Computed values

hybrid DFT (HSE06) predicts that Oᵢ in monoclinic hafnium oxide [P2₁/c, No. 14] (charge -1, spin 1/2, about C1 symmetry, nucleus: Hf with 8 O at 2.06 to 2.31 Å, 2.1 Å from the atom with the most spin) (remark: this charge is never the stable one) has a spin density integrated over the atom's Voronoi cell of -0.016 electrons, a s contribution to the site's PAW-sphere spin magnetisation of -0.001 electrons, an integrated p spin density inside the atomic PAW sphere of -0.001 electrons and a d-projected spin magnetization within the atom's PAW sphere of -0.016 electrons.